{"compound": "Co(Me-amd)2 adsorbed on Si-terminated CoSi2(111) precovered with 8.1 Cl per nm²", "system": "1.49 nm² cell, Me-amd: N,N'-dimethylacetamidinate", "method": "rev-vdW-DF2", "remark": "the surface itself rearranges; includes a transfer of charge that depends on the cell, and is probably overstated", "longest Co-N bond length in the adsorbate [angstrom]": 1.89, "longest C-N bond length in the adsorbate [angstrom]": 1.45, "d_Co–C of the adsorbed species [angstrom]": 2.33, "intramolecular C–C bond length of the adsorbed species [angstrom]": 1.49}